DFT results

Task: estimate the DFT (PBEsol) result for the close-packed B-type step (triangular microfacet) on the Ti-terminated (111) surface of cubic TiN (Fm-3m, cubic) (unreconstructed single-layer step, (553) vicinal, 11.2 Å terraces, lowest-energy PBEsol edge termination at midway chemical potentials, least-coordinated atom Ti with 3 neighbours, 0.67 excess N atoms per period relative to bulk and terraces) (remark: such dipoles came out smaller than the few measured ones).
Answer: step dipole moment per repeat unit (positive when it reduces the work function) 0.411 D

Task: estimate the LDA on rescaled PBEsol geometries result for the step along [1-12] on the (110) surface of Ir (Fm-3m) (unreconstructed, one layer high, from the vicinal (5 3 -1) surface with terraces 4.4 Å wide) (remark: rough, as it depends on the slab's thickness; such dipoles came out smaller than the few measured ones).
Answer: step dipole moment per repeat unit (positive when it reduces the work function) -0.039 D

Task: estimate the LDA on rescaled PBEsol geometries result for the step running along [01-1] that results from misorientation towards (111) on the (211) surface of cubic W (Im-3m, cubic) (obtained from the unreconstructed stepped (433) surface with single-layer steps and 6.4 Å terraces) (remark: such dipoles came out smaller than the few measured ones).
Answer: step dipole moment per repeat unit (positive when it reduces the work function) 0.170 D

Task: estimate the DFT (PBEsol) result for the step running along [-12-10] that results from misorientation towards (0001) on the (10-11) surface of hexagonal Co (P63/mmc, hexagonal) (monolayer-high step on the unreconstructed (10-12) vicinal surface, 5.5 Å wide terraces with closely spaced top two planes, edge termination second lowest in PBEsol energy, with 7-fold coordinated Co as its least coordinated atom) (remark: such dipoles came out smaller than the few measured ones).
Answer: step dipole moment per repeat unit (positive when it reduces the work function) 0.126 D